crystal & symmetry & theory & B$_0$ [GPa] \\
\hline
YGaI & P$\bar{3}$m1 & r2SCAN+rVV10 & 34 \\
HoAu$_3$Al$_7$ & R$\bar{3}$c & r²SCAN & 115 \\
LaYSn & I4/mmm & r²SCAN & 54 \\
K$_2$ZnSi$_2$O$_6$ & C222$_1$ & r²SCAN & 56 \\
C$_{18}$H$_{12}$CuIN$_6$S$_2$ & P$\bar{1}$ & r2SCAN+rVV10 & 12 \\
Y$_3$Rh$_2$Ir$_7$ & R$\bar{3}$m & r²SCAN & 221 \\
GdHO & F-43m & r²SCAN & 128 \\
ScPdSi & Pnma & r²SCAN & 135 \\
La$_4$BiAs$_2$ & Cmcm & r2SCAN+rVV10 & 57 \\
PdAu$_5$In$_2$ & Pbam & r²SCAN & 135 \\
Sr5Nb4O15 & P-3m1 & r²SCAN & 132 \\
RhRuTe$_4$ & P2$_1$/c & r²SCAN & 110 \\
Ce$_3$Ni$_2$B$_2$N$_3$ & I4/mmm & r²SCAN & 159 \\
Ca$_5$LaAu$_6$ & Cmmm & r²SCAN & 58 \\
La$_2$CuAsS$_5$ & Cmc2$_1$ & r²SCAN & 66 \\
Pd$_8$PtAl$_2$ & C2/m & r²SCAN & 183 \\
BaCaGa & I4mm & r²SCAN & 21 \\
Dy5Au2Bi & I4/mcm & r²SCAN & 67 \\
SrAg$_2$S$_2$ & P$\bar{3}$m1 & r²SCAN & 61 \\
Li$_4$RhH$_5$ & I4/mmm & r²SCAN & 50 \\
CuBS$_2$ & P2$_1$ & r²SCAN & 65 \\
MgCoCrS$_4$ & Imma & r²SCAN & 95 \\
InU$_3$O$_{10}$ & P$\bar{1}$ & r2SCAN+U & 126 \\
YSc$_4$In$_{15}$ & P4/mmm & r²SCAN & 64 \\